| crystal | system | theory | remark | result |
|---|---|---|---|---|
| CH₃CH₂OH(ads) → CH₂CH₂OH(ads) + H(ads) on Ir(111) at a F precoverage of 11.6 nm⁻² | simulation cell of 1.03 nm² in the surface plane | rev-vdW-DF2 | not checked against measurements | ΔE_rxn (species adsorbed separately) -0.12 eV |
| the reaction Co(acac)2* → Co(CH3C(O)CHC(CH2)O)(acac)* + H* on Al/Co-terminated CoAl(110) | acac: acetylacetonate | optB88-vdW//rev-vdW-DF2 | this method puts whole depositions too far uphill; the program warned about an electronic state | ΔE_rxn (species adsorbed separately) -0.77 eV |
| the reaction SiClI* → SiI* + Cl* on Si-terminated hexagonal MoSi2(10-11) | - | r2SCAN+rVV10//rev-vdW-DF2 | not checked against measurements; the surface itself rearranges | ΔE_rxn (species adsorbed separately) -0.52 eV |
| otherwise clean Si(001)-2×1, strained by −3.0% in its plane | reaction BH2* → BH* + H* (decomposition of an adsorbed fragment; the group's H moves to a surface Si atom that is three or more bonds from its site, and its B atom bonds to a surface Si atom that is two bonds from its site) at the two atoms of one dimer (Si-BH2 and Si-H), 2.22 nm² cell | HSE06-D3(BJ)//r2SCAN+rVV10 | not checked against measurements; the surface rearranged as it relaxed | reaction energy into the product at the optimal site identified -0.66 eV |
| amorphous Al₂O₃ with 7.2 OH per 100 Å² of surface | reaction O-H* + MoO2Cl2 → O-MoO2Cl* + HCl at a full inhibitor layer of HCOOH (bound by HCOOH + OH* → CHO2* + H2O; 4.5 per nm²), less one molecule per cell,, lateral cell area: 1.11 nm² | ωB97M-V//r2SCAN+rVV10 | not checked against measurements; one patch of a glass that a learned potential made; the slab has a lower form | ΔEr for forming the adsorbed products from the non-interacting reactants -0.17 eV; overall reaction energy, separated reactants to separated products 0.35 eV |
| the reaction NH3* + O* → NH2* + OH* on N/Ti-terminated TiN(100) | - | optB88-vdW//rev-vdW-DF2 | not checked against measurements | ΔE_rxn (species adsorbed separately) 0.22 eV |
| the reaction CH2C* → CH2* + C* on Si-terminated tetragonal WSi2(112) | - | rev-vdW-DF2 | not checked against measurements; the surface itself rearranges | ΔE_rxn (species adsorbed separately) 0.62 eV |
| dissociation of adsorbed CpH into adsorbed Cp and H on Rh(211) | - | rev-vdW-DF2 | not checked against measurements | ΔE_rxn (species adsorbed separately) -0.30 eV |
| elementary step BHCl* + * → BCl* + H* on Ru(0001) | - | r2SCAN+rVV10//rev-vdW-DF2 | not checked against measurements | ΔE_rxn (species adsorbed separately) -0.19 eV |
| a-SiCN:H with 39 at.% H (modeled as Si₃₆N₂₂C₂₈H₅₄) | reaction Si-H + H2 → Si-H + H2 of one molecule with one Si-H bond, Si–H 1.5 Å, one bond taken as typical, target Si bearing 1 H, 1 N and 2 C, outgoing H linked to 1 Si | r2SCAN+rVV10 | this method missed its lab check on reaction energies; the glass is a bond-switching model; an exchange, so it measures only a rearrangement of the glass | reaction energy (relative to the gas-phase molecule and pristine glass, by-product in the gas phase, negative if exothermic) 0.00 eV |
| elementary step COOH* + * → COH* + O* on Mo(111) | - | optB88-vdW//rev-vdW-DF2 | not checked against measurements | ΔE_rxn (species adsorbed separately) -0.64 eV |
| amorphous SiBCN with 8% H (modelled as Si28B24N54C8H10) | reaction Si-C + H2O → Si-OH + H-C of one molecule with one Si-C bond, at one 2.01 Å bond picked as typical, with the attacked Si bonded to 2 N and 2 C, and the leaving C to 4 Si at angles of 91°, 115° and 117° to the bond | r2SCAN on r2SCAN+rVV10 geometries | the same calculation in r2SCAN+rVV10 missed its lab check on reaction energies; the glass is a bond-switching model; other bonds change too; this glass's gap and easiest reactions may be those of defects | overall reaction energy from the free gas molecule and guest-free glass to the product (negative if downhill) 1.45 eV |
| the reaction HCO* → CH* + O* on Ni/Si-terminated NiSi(111) | - | optB88-vdW//rev-vdW-DF2 | not checked against measurements | ΔE_rxn (species adsorbed separately) -0.99 eV |
| step in which adsorbed W(CH₃)F₅ and adsorbed H react to give adsorbed WF₅ and adsorbed CH₄ on W(110) | - | r2SCAN+rVV10//rev-vdW-DF2 | this method puts whole depositions too far uphill | ΔE_rxn (species adsorbed separately) -0.56 eV |
| Zn(C₂H₅)–acac bond cleavage in Zn(C₂H₅)(acac)*, leaving Zn(C₂H₅)* and acac*, on Cu(111) | acac: acetylacetonate | RPBE//rev-vdW-DF2 | this method puts whole depositions too far uphill | ΔE_rxn (species adsorbed separately) 0.05 eV |
| ligand dissociation step Pt(acac)2* → Pt(acac)* + acac* over Pt(111) | acac: acetylacetonate | rev-vdW-DF2 | this method puts whole depositions too far uphill | ΔE_rxn (species adsorbed separately) 0.47 eV |
| amorphous HfO₂ with 6.7 OH per 100 Å² of surface | reaction O-H* + Zr(NMe2)4 → O-Zr(NMe2)3* + HNMe2 (Zr(NMe2)4 = tetrakis(dimethylamido)zirconium), lateral cell area: 1.19 nm² | optB88-vdW//r2SCAN+rVV10 | not checked against measurements; one patch of a glass that a learned potential made | ΔEr for forming the adsorbed products from the non-interacting reactants -2.18 eV; overall reaction energy, separated reactants to separated products -1.03 eV; reaction energy from the separated reactants to the separated products, with the surface annealed -2.04 eV; by-product desorption energy 1.15 eV |
| hydroxylated (101) face of α-cristobalite (SiO₂) bearing 4.9 Q³ silanols per nm² | etch step (*O)3Si(CF3) + HF(g) + H2O(g) → (*O)2SiF(CF3) + *OH + H2O(g) (HF breaking the Si-O back bond, with H2O as the proton's relay), periodic slab with a lateral area of 1.63 nm² | HSE06-D3(BJ)//r2SCAN+rVV10 | not checked against measurements; the product is barely a minimum | E(adsorbed products) − E(separated reactants) 0.34 eV |
| cleavage of adsorbed SiH₂Br into adsorbed SiH₂ and one Br adatom on the Si-terminated (021) face of TiSi₂ in the C49 structure (lattice constants ordered a < c < b) | - | optB88-vdW//rev-vdW-DF2 | not checked against measurements | ΔE_rxn (species adsorbed separately) -0.33 eV |
| the reaction Ta((CH3)3CN)(NH2)* → Ta(NH2)* + (CH3)3CN* on N-terminated ε-TaN(10-11) | - | RPBE//rev-vdW-DF2 | this method puts whole depositions too far uphill | ΔE_rxn (species adsorbed separately) 0.51 eV |
| splitting of chemisorbed TaBr₄ into adsorbed TaBr₃ and a bromine adatom on Al-terminated Al₃Ta(110) | - | optB88-vdW//rev-vdW-DF2 | this method puts whole depositions too far uphill | ΔE_rxn (species adsorbed separately) -0.09 eV |
| elementary step CH₂NC* + * → CHNC* + H* on Ni(111) | - | r2SCAN+rVV10//rev-vdW-DF2 | not checked against measurements | ΔE_rxn (species adsorbed separately) 0.01 eV |
| bond-breaking step that turns adsorbed AlH₂Cl into adsorbed AlH₂ plus chlorine adatom on Al/Ni-terminated NiAl(110) | - | r2SCAN+rVV10//rev-vdW-DF2 | this method puts whole depositions too far uphill | ΔE_rxn (species adsorbed separately) 0.47 eV |
| the reaction AlF2* → AlF* + F* on Al-terminated RuAl(100) | - | rev-vdW-DF2 | this method puts whole depositions too far uphill | ΔE_rxn (species adsorbed separately) 0.41 eV |